Calculations on the reaction O-H* + Hf(OtBu)4 → O-Hf(OtBu)3* + tBuOH (Hf(OtBu)4 = tetrakis(tert-butoxo)hafnium) at a full inhibitor layer of (dimethylamino)trimethylsilane (bound by SiMe3(NMe2) + H* → SiC3H9* + C2H7N; 2.5 per nm²), less one molecule per cell, on amorphous HfO₂ with 6.7×10¹⁴ OH/cm² (1.19 nm² cell, gas at 10 Pa) with transition-state theory on optB88-vdW//r2SCAN+rVV10 (remark: not checked against measurements; crowded by its periodic images; one patch of a glass that a learned potential made; with estimated vibrations) yield an Arrhenius activation energy for reaction from the adsorbed state (250 °C) of 1.47 eV and a log10 of the rate constant from the adsorbed state in s⁻¹ at 250 °C of -4.1.
With r2SCAN ΔSCF on r2SCAN+rVV10 geometries, we obtain for an F atom (bonded to 3 Mo of the surface; one of 2 alike) of reacted MoF6 (split into F4Mo (on Mo and O) and 2 × F (on Mo)) on p(2×1)-O/Mo(110) (0.5 ML, threefold hollow) (coverage 0.89 per nm²) (remark: its lab check passed, but had no case like this; other products may be lower) a BE(F 1s) relative to the Fermi edge with single-line experimental calibration of 684.57 eV.
Calculations on W substituting for Si (W_Si) in zinc-blende Si₀.₅Ge₀.₅ (an ordered alloy, net spin 2 μB at charge 0 and 1 μB at charge -1) with hybrid DFT (HSE06) (remark: the same atoms are lower as another defect; the spin is unsure) yield an acceptor ionization energy (0/-) of 1.06 eV and a transition level ε(0/-) measured down from the CBM of 0.03 eV.
With RPBE on rescaled r2SCAN geometries, we obtain for the substitutional-interstitial Ru-N pair (Ru on the Al site) in cubic aluminium (Al) [Fm3̄m] (108-site supercell, 4.29 Å apart, sharing 1 host neighbour, N beside 4 Al) (remark: not checked against measurements; takes r2SCAN's k-mesh correction, which is too large for this functional; may not be converged with the k-mesh) a binding energy (positive for attraction) of 0.086 eV.